DFT results

Ba<sub>3</sub>Pu<sub>2</sub>MoO<sub>9</sub> (Pc)
functional: r²SCAN+U
modulus of the Pu atomic spin moment with SO coupling: 3.34 μ_B
modulus of the Mo atomic spin moment with SO coupling: 1.08 μ_B
net spin magnetic moment including spin–orbit interaction: 5.70 μB per formula unit

Na<sub>2</sub>Cu<sub>2</sub>PuSe<sub>4</sub> (C2/m)
functional: r2SCAN
modulus of the Pu atomic spin moment with SO coupling: 4.15 μ_B

NaCeMnWO<sub>6</sub> (R3m)
functional: r²SCAN+U
modulus of the Ce atomic spin moment with SO coupling: 0.95 μ_B
modulus of the Mn atomic spin moment with SO coupling: 4.06 μ_B

FeRh<sub>5</sub>Pt<sub>6</sub> (Immm)
functional: r2SCAN
modulus of the Fe atomic spin moment with SO coupling: 3.47 μ_B

Rb2TaBr5Cl (I4mm)
functional: r²SCAN+rVV10
modulus of the Ta atomic spin moment with SO coupling: 0.51 μ_B

CeIrAlH2 (P63/mmc)
functional: r2SCAN
modulus of the Ce atomic spin moment with SO coupling: 0.87 μ_B

Ba3PtO5 (P4/mbm)
functional: r2SCAN
modulus of the Pt atomic spin moment with SO coupling: 0.54 μ_B
modulus of the O atomic spin moment with SO coupling: 0.20 μ_B
net spin magnetic moment including spin–orbit interaction: 1.80 μB per formula unit

K2PuNb3O12 (R-3m)
functional: r²SCAN+U
modulus of the Pu atomic spin moment with SO coupling: 1.15 μ_B

CdI2-type VI2 (P-3m1)
functional: r²SCAN+U+rVV10
modulus of the V atomic spin moment with SO coupling: 2.69 μ_B

K<sub>3</sub>Pb<sub>2</sub>NpS<sub>6</sub> (C2/m)
functional: r²SCAN+rVV10
modulus of the Np atomic spin moment with SO coupling: 2.21 μ_B

V<sub>2</sub>FePt<sub>6</sub> (P-62m)
functional: r2SCAN
modulus of the V atomic spin moment with SO coupling: 1.07 μ_B
modulus of the Fe atomic spin moment with SO coupling: 3.32 μ_B

EuPdTl<sub>2</sub> (Cmcm)
functional: r2SCAN
modulus of the Eu atomic spin moment with SO coupling: 6.80 μ_B
net spin magnetic moment including spin–orbit interaction: 7.07 μB per formula unit